## Cu5S2SeTe2 (R3m)
PET-OMat-S (machine-learned potential) results
cell volume per atom: 20.9 A^3/atom